Task: estimate the r2SCAN+U result for CaCu2MnTc4O12 (space group Immm).
Answer: net spin moment 0.00 Bohr magnetons per atom

Q: What does DFT (r2SCAN) give for GaTaO2 (space group Cmcm, #63)?
A: The net spin moment is 0.00 Bohr magnetons per atom.

Q: What does DFT (r2SCAN) give for Sc2SbSe (space group Pmmn, #59)?
A: The net spin moment is 0.00 Bohr magnetons per atom.

Experiment gives ErMn2 (P63/mmc) a saturation moment per atom of 2.62 μB (C14 (MgZn2 type)).
Q: What does DFT (r2SCAN) give for ErMn2 (space group P63/mmc) (remark: 4f moments left out)?
A: The net spin moment is 0.00 Bohr magnetons per atom.

Q: What does DFT (r2SCAN) give for FeAlSi (space group P4/nmm, #129)?
A: The net spin moment is 0.00 Bohr magnetons per atom.

Task: estimate the DFT (r2SCAN) result for cubic RhSi (space group P2_13, #198).
Answer: net spin moment 0.00 Bohr magnetons per atom

Task: estimate the r2SCAN+rVV10 result for Zr(CO3)2 (space group P31c, #159).
Answer: net spin moment 0.00 Bohr magnetons per atom

Task: estimate the DFT (r2SCAN) result for TaNb2O8 (space group C2/m).
Answer: net spin moment 0.00 Bohr magnetons per atom